Simulation summary

r2SCAN meta-GGA gives Tc<sub>3</sub>Si [Fm-3m, cubic] a magnetization M of 0.00 μB per atom.
r2SCAN meta-GGA predicts that BaSrO<sub>2</sub> [P4/mmm, tetragonal] has a magnetization M of 0.00 μB per atom.
r2SCAN+U gives nickel diiodate [P2<sub>1</sub>, monoclinic] a magnetization M of 0.00 μB per atom.
r2SCAN meta-GGA gives strontium metaniobate [Amm2, orthorhombic] a magnetization M of 0.00 μB per atom.
r2SCAN+rVV10 predicts that YScGe2 [Amm2] has a magnetization M of 0.00 μB per atom.
r2SCAN meta-GGA gives C11b NbSi2 [I4/mmm] a magnetization M of 0.00 μB per atom.
r2SCAN+rVV10 gives In9RhTe8 [R-3] a magnetization M of 0.00 μB per atom.
r2SCAN+U gives Cr<sub>5</sub>O<sub>12</sub> [Ia-3d, cubic] a magnetization M of 0.00 μB per atom.
r2SCAN meta-GGA predicts that W<sub>2</sub>NiRu [I4/mmm, tetragonal] has a magnetization M of 0.00 μB per atom.
r2SCAN+rVV10 predicts that InZr<sub>3</sub>S<sub>6</sub> [R-3, rhombohedral] has a magnetization M of 0.00 μB per atom.
r2SCAN meta-GGA gives La<sub>3</sub>Ta<sub>3</sub>N<sub>8</sub> [P2<sub>1</sub>/c, monoclinic] a magnetization M of 0.00 μB per atom.
r2SCAN+rVV10 gives Y<sub>5</sub>GaTe<sub>4</sub> [I4/m, tetragonal] a magnetization M of 0.00 μB per atom.